Computed values

ordered Cd0.25Hg0.25Zn0.5S (R3m, no. 160), P at the S position (next to 1 Hg and 3 Zn), 6.25% P by LDA (remark: doubtful) -> net spin moment of the cell 0.310 μB, largest spin moment on one atom 0.065 μB
ordered Si0.25Ge0.75O2 (Immm, no. 71), B at the Ge position (site 1 of 2), 16.7% B by BLYP -> net spin moment of the cell 0.915 μB, largest spin moment on one atom 0.176 μB